According to r2SCAN meta-GGA, monoclinic Cu$_2$Pd$_6$Mn (No. 12) has a Bader partial charge averaged over Mn sites of 0.96 e, a Bader partial charge averaged over Pd sites of -0.25 e and a Bader partial charge averaged over Cu sites of 0.26 e.
According to r2SCAN meta-GGA, hexagonal AlNb$_2$B$_6$ (No. 191) has a Bader partial charge averaged over Nb sites of 1.39 e, a Bader partial charge averaged over Al sites of 2.41 e and a Bader partial charge averaged over B sites of -0.86 e.
According to r²SCAN+rVV10, Tl2CeAg2Te4 (C2/m) has a Bader partial charge averaged over Tl sites of 0.50 e, a Bader partial charge averaged over Ag sites of 0.09 e, a Bader partial charge averaged over Ce sites of 1.67 e and a Bader partial charge averaged over Te sites of -0.71 e.
At the r2SCAN meta-GGA level, tetragonal Al$_6$NbHf (No. 123) shows a Bader partial charge averaged over Hf sites of 0.69 e, a Bader partial charge averaged over Nb sites of -0.43 e and a Bader partial charge averaged over Al sites of -0.04 e.
According to r2SCAN meta-GGA, triclinic Au$_2$Pd$_8$S (No. 2) has a Bader partial charge averaged over Pd sites of 0.06 e, a Bader partial charge averaged over Au sites of -0.17 e and a Bader partial charge averaged over S sites of -0.14 e.
According to r2SCAN meta-GGA, rock-salt YN (Fm-3m) has a Bader partial charge averaged over Y sites of 1.97 e and a Bader partial charge averaged over N sites of -1.97 e.
According to r2SCAN meta-GGA, tetragonal Au$_4$LaGe$_2$ (No. 136) has a Bader partial charge averaged over La sites of 1.63 e, a Bader partial charge averaged over Au sites of -0.44 e and a Bader partial charge averaged over Ge sites of 0.07 e.
According to r2SCAN meta-GGA, NiPd (Pmma) has a Bader partial charge averaged over Ni sites of 0.29 e and a Bader partial charge averaged over Pd sites of -0.29 e.
At the r²SCAN+rVV10 level, monoclinic YSr$_2$Te$_3$ (No. 12) shows a Bader partial charge averaged over Sr sites of 1.42 e, a Bader partial charge averaged over Y sites of 1.75 e and a Bader partial charge averaged over Te sites of -1.53 e.
According to r²SCAN+rVV10, rhombohedral Sr$_2$TlNaCl$_6$ (No. 146) has a Bader partial charge averaged over Na sites of 0.89 e, a Bader partial charge averaged over Tl sites of 0.74 e, a Bader partial charge averaged over Sr sites of 1.63 e and a Bader partial charge averaged over Cl sites of -0.82 e.
At the r2SCAN meta-GGA level, monoclinic KSm(SO$_4$)$_2$·H$_2$O (No. 14) shows a Bader partial charge averaged over K sites of 0.91 e, a Bader partial charge averaged over Sm sites of 2.37 e, a Bader partial charge averaged over H sites of 0.63 e, a Bader partial charge averaged over S sites of 4.09 e and a Bader partial charge averaged over O sites of -1.41 e.
According to r2SCAN meta-GGA, tetragonal ZnZr$_2$Sb$_3$ (No. 115) has a Bader partial charge averaged over Zr sites of 1.44 e, a Bader partial charge averaged over Zn sites of -0.14 e and a Bader partial charge averaged over Sb sites of -0.91 e.
According to r²SCAN+rVV10, triclinic C$_{15}$H$_{15}$ClF$_3$NO$_3$S (No. 2) has a Bader partial charge averaged over F sites of -0.68 e.
According to r2SCAN meta-GGA, orthorhombic SnRh$_2$Ce (No. 38) has a Bader partial charge averaged over Ce sites of 1.39 e, a Bader partial charge averaged over Rh sites of -0.83 e and a Bader partial charge averaged over Sn sites of 0.27 e.
According to r2SCAN meta-GGA, orthorhombic Ga$_2$Rh$_3$La$_2$ (No. 63) has a Bader partial charge averaged over La sites of 1.47 e, a Bader partial charge averaged over Rh sites of -1.06 e and a Bader partial charge averaged over Ga sites of 0.11 e.
According to r2SCAN meta-GGA, Chevrel-phase Mo$_6$PbS$_8$ has a Bader partial charge averaged over Pb sites of 1.20 e, a Bader partial charge averaged over Mo sites of 1.03 e and a Bader partial charge averaged over S sites of -0.92 e.
According to r2SCAN meta-GGA, Ba3H5Cl (Cmcm) has a Bader partial charge averaged over Ba sites of 1.47 e, a Bader partial charge averaged over H sites of -0.71 e and a Bader partial charge averaged over Cl sites of -0.84 e.
At the r2SCAN meta-GGA level, tetragonal Mo$_6$W (No. 139) shows a Bader partial charge averaged over W sites of -0.10 e and a Bader partial charge averaged over Mo sites of 0.02 e.
At the r2SCAN meta-GGA level, orthorhombic IrV (No. 63) shows a Bader partial charge averaged over V sites of 1.18 e and a Bader partial charge averaged over Ir sites of -1.18 e.
According to r2SCAN meta-GGA, monoclinic PtY$_6$As$_2$S$_3$ (No. 12) has a Bader partial charge averaged over Y sites of 1.80 e, a Bader partial charge averaged over Pt sites of -2.18 e, a Bader partial charge averaged over As sites of -1.91 e and a Bader partial charge averaged over S sites of -1.59 e.
At the r²SCAN+rVV10 level, AgCuInGaTe4 (I-4) shows a Bader partial charge averaged over Ag sites of 0.12 e, a Bader partial charge averaged over Cu sites of 0.22 e, a Bader partial charge averaged over In sites of 0.81 e, a Bader partial charge averaged over Ga sites of 0.69 e and a Bader partial charge averaged over Te sites of -0.46 e.
At the r²SCAN+rVV10 level, monoclinic C$_2$H$_4$F$_2$O$_6$Pb$_2$S$_2$ (No. 15) shows a Bader partial charge averaged over Pb sites of 1.60 e, a Bader partial charge averaged over H sites of 0.10 e, a Bader partial charge averaged over C sites of -0.14 e, a Bader partial charge averaged over O sites of -1.40 e, a Bader partial charge averaged over S sites of 3.35 e and a Bader partial charge averaged over F sites of -0.80 e.
According to r2SCAN meta-GGA, AgAu6Al2 (Amm2) has a Bader partial charge averaged over Ag sites of 0.26 e, a Bader partial charge averaged over Au sites of -0.72 e and a Bader partial charge averaged over Al sites of 2.04 e.
At the r2SCAN meta-GGA level, BaRu4Sb12 (Im-3) shows a Bader partial charge averaged over Ba sites of 1.27 e, a Bader partial charge averaged over Ru sites of -0.51 e and a Bader partial charge averaged over Sb sites of 0.06 e.
At the r2SCAN meta-GGA level, ZnGa5Al4 (I4) shows a Bader partial charge averaged over Zn sites of -0.58 e, a Bader partial charge averaged over Ga sites of -0.56 e and a Bader partial charge averaged over Al sites of 0.85 e.
According to r²SCAN+rVV10, triclinic C$_7$H$_{15}$BF$_3$N$_3$O$_3$S (No. 2) has a Bader partial charge averaged over C sites of 0.67 e, a Bader partial charge averaged over H sites of 0.01 e, a Bader partial charge averaged over B sites of 1.92 e, a Bader partial charge averaged over O sites of -1.40 e, a Bader partial charge averaged over N sites of -1.32 e and a Bader partial charge averaged over S sites of 3.52 e.
At the r2SCAN meta-GGA level, monoclinic Ru$_2$Ag$_3$LiO$_6$ (No. 12) shows a Bader partial charge averaged over Li sites of 0.90 e, a Bader partial charge averaged over Ag sites of 0.52 e, a Bader partial charge averaged over Ru sites of 1.86 e and a Bader partial charge averaged over O sites of -1.03 e.
At the r²SCAN+U level, BaNi2(AsO4)2 (R-3) shows a Bader partial charge averaged over Ba sites of 1.70 e, a Bader partial charge averaged over Ni sites of 1.38 e, a Bader partial charge averaged over As sites of 2.77 e and a Bader partial charge averaged over O sites of -1.25 e.
At the r2SCAN meta-GGA level, BiGeTeO6 (P-31c) shows a Bader partial charge averaged over Bi sites of 2.08 e, a Bader partial charge averaged over Ge sites of 2.52 e, a Bader partial charge averaged over Te sites of 2.79 e and a Bader partial charge averaged over O sites of -1.23 e.
According to r²SCAN+rVV10, CaLaCuSe3 (Cmcm) has a Bader partial charge averaged over Ca sites of 1.53 e, a Bader partial charge averaged over La sites of 1.80 e, a Bader partial charge averaged over Cu sites of 0.26 e and a Bader partial charge averaged over Se sites of -1.20 e.
According to r²SCAN+rVV10, monoclinic SnPtO$_4$ (No. 12) has a Bader partial charge averaged over Pt sites of 1.61 e, a Bader partial charge averaged over Sn sites of 2.48 e and a Bader partial charge averaged over O sites of -1.02 e.
At the r2SCAN meta-GGA level, orthorhombic InY$_3$S$_6$ (No. 36) shows a Bader partial charge averaged over Y sites of 2.05 e, a Bader partial charge averaged over In sites of 1.33 e and a Bader partial charge averaged over S sites of -1.25 e.